Simulation summary

* CoSi$_{2}$ in Fm-3m, no. 225, vacancy-assisted platinum migration, from substitutional Pt on the Si sublattice plus an Si vacancy, the most stable pair having Pt on an Co site: optB86b-vdW on r²SCAN geometries (remark: not checked against measurements; a structure wasn't relaxed in its final electronic state; an upper bound; activation energies built on it missed their lab check) barrier to long-range 3D migration 1.74 eV, maximum saddle-point energy of the dopant-moving jumps, with the lowest dopant–vacancy pair as zero 1.67 eV
* Zr in P6$_{3}$/mmc, no. 194, vacancy-assisted scandium migration, substituting for Zr, as a complex with a vacant Zr site: r2SCAN (remark: not checked against measurements) migration energy in the (001) plane 0.75 eV, upper-bound activation energy for migration in three dimensions 0.76 eV, maximum saddle-point energy of the dopant-moving jumps, with the lowest dopant–vacancy pair as zero 0.75 eV, vacancy–solute binding energy, positive for attraction -0.01 eV
* periclase (MgO), V$_{\mathrm{Mg}}$-mediated Cd$_{\mathrm{Mg}}$ diffusion, path: the lowest for long-range travel, charge -2: PBEsol (remark: not checked against measurements) diffusion barrier 1.98 eV, activation volume for migration (positive when the barrier increases with pressure) 5.4 Å³, rate of change of the diffusion barrier with equibiaxial tensile strain in the (001) plane, lowest value over orientations -124 meV/%, maximum ∂E$_{m}$/∂ε$_{biax}$ over orientations, (001) plane, tensile strain positive -47 meV/%, (∂E$_{m}$/∂ε)_min over orientations, uniaxial stress along [110], tension positive -142 meV/%, (∂E$_{m}$/∂ε)_max over orientations, uniaxial stress along [110], tension positive 26 meV/%
* Re in P6$_{3}$/mmc, no. 194, vacancy-assisted vanadium migration, substituting for Re, as a complex with a vacant Re site: RPBE on r²SCAN geometries (remark: not checked against measurements) barrier to long-range 3D migration 1.43 eV, maximum saddle-point energy of the dopant-moving jumps, with the lowest dopant–vacancy pair as zero 0.58 eV, vacancy–solute binding energy, positive for attraction 0.11 eV
* Nb$_{2}$N in P-31m, no. 162, vacancy-assisted calcium migration, substituting for Nb, as a complex with a vacant Nb site: r2SCAN (remark: not checked against measurements; activation energies built on it missed their lab check) migration energy in the (001) plane 3.55 eV, upper-bound activation energy for migration in three dimensions 3.84 eV, maximum saddle-point energy of the dopant-moving jumps, with the lowest dopant–vacancy pair as zero 1.81 eV
* rock-salt TaC in Fm-3m, N migration by the vacancy mechanism, path: the lowest for long-range travel, on C's site, paired with a vacancy of C: PBEsol (remark: not checked against measurements) diffusion barrier 3.77 eV
* Au in Fm-3m, Rh migration by the vacancy mechanism, on Au's site, paired with a vacancy of Au: RPBE on r²SCAN geometries (remark: not checked against measurements) barrier to long-range 3D migration 1.29 eV, maximum saddle-point energy of the dopant-moving jumps, with the lowest dopant–vacancy pair as zero 1.29 eV, vacancy–solute binding energy, positive for attraction 0.00 eV
* ZrB$_{2}$ in P6/mmm, no. 191, vacancy-assisted sodium migration, substituting for Zr, as a complex with a vacant Zr site: optB86b-vdW on r²SCAN geometries (remark: not checked against measurements; a lower, disordered structure isn't counted; activation energies built on it missed their lab check) migration energy in the (001) plane 4.89 eV, upper-bound activation energy for migration in three dimensions 8.30 eV, maximum saddle-point energy of the dopant-moving jumps, with the lowest dopant–vacancy pair as zero 1.98 eV